r²SCAN+rVV10 gives Cu(110) under 3% of biaxial compression a vacuum work function of 4.35 eV.
r²SCAN + a Boltzmann size-effect model gives ScRu3C in Pm-3m ((110) top surface, current in that plane and perpendicular to [001], single crystal with fully diffuse surfaces) (remark: not checked against measurements; its bulk resistivity comes from a calculation that missed its lab check) a line resistivity at 295 K (5 nm CD, aspect ratio 1) of 39.1 μΩ·cm, a line resistivity at 295 K (10 nm CD, aspect ratio 1) of 26.0 μΩ·cm and a line resistivity at 295 K (20 nm CD, aspect ratio 1) of 19.3 μΩ·cm.
r²SCAN + SOC gives fluorite-type AuIn2 (remark: not checked against measurements) a product of bulk resistivity and electron mean free path, ρ₀λ, for constant mean free path of 11.6 ×10⁻¹⁶ Ω m².
DFT-HSE06 predicts that wurtzite-type ZnO with lithium substituted on 16.7% and yttrium on 16.7% of the cation sites (unstressed, disorder represented by a single Zn32Li8Y8O48 quasirandom cell) (remark: the same calculation in r2SCAN+rVV10 missed its lab check) has an ion-clamped dielectric constant perpendicular to c of 3.55 and an ε_∞,∥ of 3.58.